Simulation summary

| crystal | space group | case | theory | remark | result | experimental value |
|---|---|---|---|---|---|---|
| ordered Ga0.5Al0.5As0.25Sb0.75 | Pm, No. 6 | tellurium at the arsenic position (next to 1 Al and 3 Ga), 1 in 4 | TASK | - | calculated largest spacing between adjacent energy levels near the Fermi level 1.205 eV; calculated gap between the highest occupied and lowest unoccupied levels 0.000 eV | - |
| PdNi2Zn3 | P4/mmm, No. 123 | (110) surface plane, 7.8 Å film | r2SCAN | - | vacuum work function 4.55 eV | - |
| FePt3Ni4 | Immm, No. 71 | (010) surface plane, 5.6 Å film | HSE06 | doubtful: it includes the strain energy of another functional's geometry | surface energy σ 1.90 J/m^2 | - |
| Mo3ReS6Se2 | Pmm2, No. 25 | neutral vacancy on the molybdenum sublattice (next to 2 S and 4 Se), 24-atom cell, from the pure elements | r2SCAN | doubtful: it includes the strain energy of another functional's geometry | formation energy E_f 5.68 eV | - |
| ordered Sn0.5Ge0.5SSe | C2/m, No. 12 | - | MS1 | - | calculated energy band gap 0.53 eV | - |
| IrPt2 | P-3m1, No. 164 | (10-10) surface plane, 7.2 Å film | HSE06 | - | vacuum work function 5.62 eV | - |
| YNbNi2Sn2 | R3m, No. 160 | calcium at the yttrium position, 1 in 4 | r2SCAN | - | lattice parameter along the a axis 4.309 Å; lattice parameter c 21.93 Å; average nearest-neighbor distance at the 10-coordinate dopant site 3.012 Å; relative change in volume per atom 0.576 % | - |
| Cs2AgAs | Cmcm, No. 63 | neutral vacancy on the arsenic sublattice, 32-atom cell, from the pure elements | WC | doubtful: it includes the strain energy of another functional's geometry | formation energy E_f 3.15 eV | - |
| Zn3S2Te | Imm2, No. 44 | (100) surface plane, 9.9 Å film | SevenNet-0 (machine-learned potential) | - | surface energy σ 0.26 J/m^2 | - |
| Na2SrPbCl6 | R3, No. 146 | neutral hydrogen at an interstitial site, 40-atom cell | vdW-DF2 | - | total magnetization of the cell 1 μB; highest spin moment of any atom 0.315 μB | - |
| Y5AgCu2 | I4/mcm | neutral Cu-on-Y antisite (12-fold site), 32-atom cell | LDA | - | near-Fermi-level density of states (DOS, window half-width ≈ 0.4 eV) 1.202 states/eV per atom | - |
| Ta2Mo2Se5Te3 | P3m1 | neutral Ta interstitial, 36-atom cell | r2SCAN | doubtful: the cells may differ in a second way, such as a distortion that only some of them made, so their differences needn't come from the stated change | near-Fermi-level density of states (DOS, window half-width ≈ 0.4 eV) 0.346 states/eV per atom; total magnetization of the cell 0.000 μB; highest spin moment of any atom 0.000 μB | - |
| Fe7Si | I4/mmm | (100) surface, 9.8 Å film | LDA | - | near-Fermi-level density of states (DOS, window half-width ≈ 0.2 eV) 0.990 states/eV per atom; spin polarisation near the Fermi level 8.15 %; highest spin moment of any atom 2.371 μB | - |
| ordered ZrIn0.5Al0.5 | P4/mmm, No. 123 | (110) surface plane, 8.6 Å film | PBEsol | - | surface energy σ 1.53 J/m^2 | - |
| Hf4MoGe3 | I4/mcm, No. 140 | (101) surface plane, 9.3 Å film | HSE06 | - | near-Fermi-level density of states (DOS, window half-width ≈ 0.2 eV) 0.426 states/eV per atom | - |
| LaNiCuAl2 | P4/nmm | (100) surface, 10.6 Å film | optB86b-vdW | - | vacuum work function 3.88 eV | - |
| AgPbAsS3 | P21/c | (001) surface, 7.3 Å film | HISS+SOC | doubtful: it includes the strain energy of another functional's geometry | surface energy σ 0.24 J/m^2 | - |
| ordered HfAs0.5P0.5 | P6_3/mmc, No. 194 | (11-20) surface plane, 5.5 Å film | HSE06 | - | near-Fermi-level density of states (DOS, window half-width ≈ 0.2 eV) 0.285 states/eV per atom | - |
| ZnIn2Se4 | Cm, No. 8 | - | HSE06+D3(BJ) | - | calculated energy band gap 0.58 eV | ZnIn2Se4 (thiogallate, I-4): band gap 1.74 eV (300 K, indirect, optical) |
| Y3Pd2 | R-3, No. 148 | scandium at the yttrium position (10-fold site), 1 in 18 | r2SCAN | - | near-Fermi-level density of states (DOS, window half-width ≈ 0.4 eV) 0.949 states/eV per atom | - |
| U2Ni2Sn | P4/mbm, No. 127 | - | PBEsol | - | net magnetic moment μ 0.35 μB/atom | - |
| GaSnTe | R-3m, No. 166 | ultrathin sheet, 1 layer | HSE12 | - | valence band maximum below the vacuum level 4.60 eV | - |
| Mg3CuAl3Ge2 | P-62m, No. 189 | - | PBEsol+D3(BJ) | - | bulk elastic modulus 82 GPa | - |
| ZrMnGe2 | P4/nmm, No. 129 | - | PBEsol | - | V/N 16.1 Å³ per atom | - |